Compound & Space group & Method & Result \\
\hline
Sc$_{4}$Mg$_{3}$Ag$_{3}$ & P4/nmm, No. 129 & r2SCAN & mass density 4.58 g/cc; E$_{compound}$ − E$_{competing}$ phases 9 meV per atom; N(E$_{F}$) 0.72 per eV per atom \\
InSi$_{2}$Sb & P2$_{1}$, No. 4 & r²SCAN+rVV10 & mass density 4.38 g/cc; E$_{compound}$ − E$_{competing}$ phases 88 meV per atom; E$_{coh}$ 3.78 eV atom⁻¹ \\
LiAsSe2 & Pc & r²SCAN+rVV10 & mass density 4.57 g/cc; E$_{coh}$ 3.16 eV atom⁻¹ \\
MnNH·NH3 & P2_1/c & r²SCAN+U+rVV10 & mass density 2.23 g/cc; E$_{compound}$ − E$_{competing}$ phases 23 meV per atom \\
MnZrGeN3 & P1 & r2SCAN & mass density 6.06 g/cc; E$_{compound}$ − E$_{competing}$ phases 85 meV per atom; E$_{coh}$ 5.39 eV atom⁻¹; N(E$_{F}$) 0.13 per eV per atom \\
LaNiInRuO$_{6}$ & P2$_{1}$, No. 4 & r²SCAN+U & mass density 7.27 g/cc; E$_{compound}$ − E$_{competing}$ phases 73 meV per atom \\
KNaTi$_{2}$Te$_{4}$ & P2/c, No. 13 & r2SCAN & mass density 4.82 g/cc; E$_{compound}$ − E$_{competing}$ phases 22 meV per atom; E$_{coh}$ 3.55 eV atom⁻¹ \\
L12 Fe$_{3}$Pd & Pm$\bar{3}$m, No. 221 & r2SCAN & mass density 8.73 g/cc; E$_{compound}$ − E$_{competing}$ phases 89 meV per atom; E$_{coh}$ 4.50 eV atom⁻¹; N(E$_{F}$) 0.95 per eV per atom \\
PbYF$_{7}$ & P2$_{1}$, No. 4 & r2SCAN & mass density 5.10 g/cc; E$_{compound}$ − E$_{competing}$ phases 5 meV per atom; E$_{coh}$ 4.60 eV atom⁻¹ \\
Sb(BF$_{4}$)F$_{4}$ & Cmcm, No. 63 & r²SCAN+rVV10 & mass density 3.68 g/cc; E$_{compound}$ − E$_{competing}$ phases 39 meV per atom; E$_{coh}$ 4.21 eV atom⁻¹ \\
La2(Te2O5)(SO3)(SO4) & P1 & r²SCAN+rVV10 & mass density 4.91 g/cc; E$_{compound}$ − E$_{competing}$ phases 84 meV per atom; E$_{coh}$ 5.08 eV atom⁻¹ \\
BiRuSiO5 & C2/c & r2SCAN & mass density 7.25 g/cc; E$_{compound}$ − E$_{competing}$ phases 124 meV per atom; E$_{coh}$ 5.22 eV atom⁻¹ \\
Sn$_{3}$O$_{5}$ & Pbca, No. 61 & r²SCAN+rVV10 & mass density 6.53 g/cc; E$_{compound}$ − E$_{competing}$ phases 11 meV per atom; E$_{coh}$ 4.90 eV atom⁻¹ \\
Co$_{4}$Sn$_{5}$ & P$\bar{3}$m1, No. 164 & r2SCAN & mass density 6.07 g/cc; E$_{compound}$ − E$_{competing}$ phases 71 meV per atom; E$_{coh}$ 3.84 eV atom⁻¹; N(E$_{F}$) 0.41 per eV per atom \\
Co$_{8}$NiPd & P4/m, No. 83 & r2SCAN & mass density 9.23 g/cc; E$_{compound}$ − E$_{competing}$ phases 53 meV per atom; E$_{coh}$ 4.62 eV atom⁻¹; N(E$_{F}$) 0.86 per eV per atom \\
NaHgSb & P6$_{3}$mc, No. 186 & r2SCAN & mass density 7.30 g/cc; E$_{compound}$ − E$_{competing}$ phases -36 meV per atom; E$_{coh}$ 1.71 eV atom⁻¹; N(E$_{F}$) 0.04 per eV per atom \\